DFT results

monoanion [Cu(C4H4O4)(H2O)2]⁻ in water solution, seesaw, singlet, ligand bound by 2 carboxyl O; ligand, in any protonation state: succinate; B3LYP-D4/C-PCM with 12 explicit outer waters; mean copper–carboxyl oxygen bond length 2.242 Å; mean copper–oxygen distance for inner-sphere water ligands 2.158 Å; number of hydrogen bonds donated to outer-sphere water molecules 4; n_HB accepted from outer-shell waters 9